Computed values

At the MACE-MPA-0 (machine-learned potential) level, LaFe₃Si₂ (No. 191) (-2.4% biaxial strain in the (0001) plane) shows a cell volume per atom of 14.5 Å³/atom.